Simulation summary

formula; space group; functional; ΔH_f [eV atom⁻¹]
ScAg3As2O8; C2/m, #12; rMS-RPBEl; -1.2